Compound & Space group & Case & Theory & Remark & Result \\
\hline
TiGeSi & C2/c & (010) surface, 8.3 Å film & r²SCAN & - & density of states within about 0.2 eV of the Fermi level 0.491 states/eV per atom \\
AlCu$_{2}$Co & P4mm & Au-for-Cu substitution (next to 2 Al, 4 Co and 8 Cu), 1-in-16 replacement & PBEsol & - & lattice constant a 2.905 Å; lattice constant c 5.549 Å; mean distance from the doped site to its 14 nearest neighbours 2.690 Å; change in volume per atom 1.820 % \\
(100)-oriented PbAu$_{2}$Ca$_{2}$ surface & P4/mbm & film thickness 7.9 Å & revPBE & doubtful & density of states within about 0.2 eV of the Fermi level 0.581 states/eV per atom \\
Zr$_{2}$N$_{2}$ClBr & R3m & atomically thin sheet, 3L & PBE+D3(BJ) & - & calculated band gap 1.18 eV \\